r²SCAN predicts that Sr$_2$TiSnO$_6$ in No. 12 has a m$_e$* at 14° from the ab-plane normal of 1.6 m_e and a m$_e$* perpendicular to that axis of 1.9 m_e.

r²SCAN gives BaMn$_2$PN in No. 63 a c-axis electron effective mass of 0.55 m_e, an a-axis electron effective mass of 0.75 m_e and an electron effective mass m$_e$* along the b direction of 3.6 m_e.

r2SCAN+U+rVV10 gives CrAgTlCl₆ in #5 an electron effective mass at 16° from [101] of 7.8 m_e, an electron effective mass m$_e$* along the b direction of 13 m_e and an electron effective mass at 16° from [10$\bar{1}$] of 14 m_e.

r2SCAN+rVV10 predicts that K$_3$PrDy$_2$Te$_6$ in No. 12 has an electron effective mass m$_e$* along the b direction of 0.42 m_e, an a-axis electron effective mass of 0.42 m_e and an electron effective mass perpendicular to the ab plane of 0.73 m_e.

r2SCAN+rVV10 gives TlNpH$_2$Br$_8$ in No. 2 an electron effective mass at 12° from the b axis of 14 m_e and an electron effective mass at 2° from [111] of 22 m_e.

r²SCAN gives Cu(PF6)F in Imma an a-axis electron effective mass of 6.4 m_e and an electron effective mass m$_e$* along the b direction of 35 m_e.

r2SCAN+U predicts that AcMn$_2$PaO$_8$ in No. 82 has an electron effective mass in the ab plane of 8.6 m_e and a c-axis electron effective mass of 22 m_e.

r2SCAN+rVV10 gives C6H16N2O10Te2V2 in P-1 an a-axis electron effective mass of 1.9 m_e and an electron effective mass at 3° from the b axis of 3.2 m_e.

r²SCAN gives Pb$_3$(PO$_4$)$_2$ in No. 15 a conduction-band effective mass 3° off the bc-plane normal of 0.59 m_e, an electron effective mass m$_e$* along the b direction of 0.62 m_e and an electron effective mass m$_e$* at 3° from c of 1.2 m_e.

r2SCAN+U predicts that Fe₄LuBaO₇ in #4 has an electron effective mass m$_e$* along the b direction of 8.9 m_e and an electron effective mass at 9° from [10$\bar{1}$] of 38 m_e.

r²SCAN predicts that Sr$_3$ZrSi$_2$O$_9$ in No. 14 has an electron effective mass at 5° from [101] of 1.4 m_e, an electron effective mass at 26° from [10$\bar{1}$] of 2.4 m_e and an electron effective mass m$_e$* along the b direction of 2.6 m_e.

r²SCAN predicts that CaLa$_2$RhO$_6$ in No. 14 has a conduction-band effective mass 18° off the bc-plane normal of 14 m_e, an electron effective mass m$_e$* at 18° from c of 22 m_e and an electron effective mass m$_e$* along the b direction of 23 m_e.

r2SCAN+rVV10 predicts that TlCdCl$_2$F in No. 11 has an electron effective mass at 5° from [101] of 0.47 m_e, an electron effective mass m$_e$* along the b direction of 0.48 m_e and a conduction-band effective mass along the [10$\bar{1}$] axis of 5.2 m_e.

r2SCAN+rVV10 predicts that Li2NpSnCl8 in P-1 has an electron effective mass at 19° from the a axis of 24 m_e and an electron effective mass at 17° from [1$\bar{1}$1] of 32 m_e.

r²SCAN gives Cs$_2$RbFe(CN)$_6$ in No. 14 an electron effective mass at 7° from the a axis of 24 m_e, a m$_e$* at 7° from the ab-plane normal of 33 m_e and an electron effective mass m$_e$* along the b direction of 41 m_e.

r2SCAN+rVV10 gives Mg4MnTe5 in I-4 an electron effective mass in the ab plane of 1.5 m_e and a c-axis electron effective mass of 2.0 m_e.

r2SCAN+rVV10 predicts that RbMgInP$_2$ in No. 12 has an electron effective mass m$_e$* along the b direction of 0.12 m_e, a m$_e$* at 13° from the ab-plane normal of 0.35 m_e and an electron effective mass at 13° from the a axis of 0.41 m_e.

r2SCAN+U predicts that 4H-SrMnO$_3$ has an electron effective mass in the ab plane of 3.5 m_e and a c-axis electron effective mass of 1.6 m_e.

r2SCAN+U gives CaCo(SeO$_4$)$_2$ in No. 148 an electron effective mass in the ab plane of 0.46 m_e and a c-axis electron effective mass of 0.58 m_e.

r2SCAN+rVV10 predicts that TlLaZnSe$_3$ in No. 63 has an a-axis electron effective mass of 0.24 m_e, an electron effective mass m$_e$* along the b direction of 0.54 m_e and a c-axis electron effective mass of 0.72 m_e.

r2SCAN+rVV10 gives Sr(PF6)2 in P-4m2 an electron effective mass in the ab plane of 0.64 m_e and a c-axis electron effective mass of 0.67 m_e.

r2SCAN+rVV10 gives Rb$_2$LiCdBr$_5$ in No. 36 an a-axis electron effective mass of 0.37 m_e, an electron effective mass m$_e$* along the b direction of 0.46 m_e and a c-axis electron effective mass of 0.54 m_e.

r2SCAN+U gives CeAc$_3$O$_6$ in No. 148 an electron effective mass in the ab plane of 0.44 m_e and a c-axis electron effective mass of 0.41 m_e.

r²SCAN predicts that NaBa$_2$Cu$_3$O$_6$ in No. 69 has a c-axis electron effective mass of 0.83 m_e and an electron effective mass m$_e$* along the b direction of 1.4 m_e.

r2SCAN+rVV10 predicts that Rb$_2$CuAs in No. 63 has a c-axis electron effective mass of 0.30 m_e, an electron effective mass m$_e$* along the b direction of 0.52 m_e and an a-axis electron effective mass of 0.53 m_e.

r²SCAN gives BiCm$_3$O$_3$ in No. 12 an electron effective mass m$_e$* along the b direction of 0.21 m_e, a m$_e$* at 6° from the ab-plane normal of 0.30 m_e and an electron effective mass at 6° from the a axis of 0.51 m_e.

r²SCAN gives KCaHF$_2$ in No. 123 an electron effective mass in the ab plane of 0.70 m_e and a c-axis electron effective mass of 1.8 m_e.

r²SCAN gives RbCO$_2$N$_4$ in No. 15 a conduction-band effective mass along the [101] axis of 2.4 m_e.

r2SCAN+rVV10 predicts that K2InNpBr8 in P2/m has an electron effective mass m$_e$* along the b direction of 0.43 m_e, an electron effective mass at 14° from [101] of 1.2 m_e and an electron effective mass at 12° from [10$\bar{1}$] of 3.0 m_e.

r²SCAN gives NaPm(SO$_4$)$_2$ in No. 11 an electron effective mass m$_e$* along the b direction of 1.1 m_e and an electron effective mass at 2° from the a axis of 6.1 m_e.

r²SCAN predicts that AgBiMo$_4$O$_{14}$ in No. 79 has an electron effective mass in the ab plane of 3.6 m_e and a c-axis electron effective mass of 5.8 m_e.

r²SCAN gives TlPbAlF$_6$ in No. 74 a c-axis electron effective mass of 0.55 m_e, an a-axis electron effective mass of 1.0 m_e and an electron effective mass m$_e$* along the b direction of 1.5 m_e.